Calculations on a substitutional zinc impurity at the aluminum site (Zn_Al) (site 1 of 4) in GaAl2AsSb2 (P3m1) (1 in 16) with SCAN+rVV10 (remark: doubtful: it includes the strain energy of another functional's geometry) yield a substitution energy E_sub of 0.8 eV.

With MS-B86bl, we obtain for Sc substituting for Ta in TaCr2 (Fd-3m) (1 in 8) a substitution energy E_sub of 0.6 eV.

With hybrid DFT (HSE06), we obtain for a substitutional cadmium impurity at the thallium site (Cd_Tl) in Tl2TeCl2Br4 (C2/m) (1 in 8) (remark: doubtful: it includes the strain energy of another functional's geometry) a substitution energy E_sub of 1.3 eV.

With PET-MAD-S 1.6 (machine-learned potential), we obtain for a substitutional silicon impurity at the gallium site (Si_Ga) (site 2 of 7) in InGa7P5As3 (Pm) (1 in 28) a substitution energy E_sub of 0.7 eV.

Calculations on a substitutional hafnium impurity at the tantalum site (Hf_Ta) (site 1 of 2) in TiTaC (R3m) (1 in 8) with r²SCAN-L (remark: doubtful: it includes the strain energy of another functional's geometry) yield a substitution energy E_sub of -0.2 eV.

Calculations on Pd substituting for Co (12-fold site) in GdCo9Si2 (I41/amd) (1 in 18) with rMS-RPBEl (remark: doubtful: it includes the strain energy of another functional's geometry) yield a substitution energy E_sub of -0.6 eV.

Calculations on a substitutional scandium impurity at the tantalum site (Sc_Ta) in Ti2Ta2C3 (P-1) (1 in 8) with hybrid DFT (HSE06) yield a substitution energy E_sub of 0.0 eV.

With optB88-vdW, we obtain for Nb substituting for Se in MgSeO4 (I-4) (1 in 8) (remark: doubtful: it includes the strain energy of another functional's geometry) a substitution energy E_sub of -5.0 eV.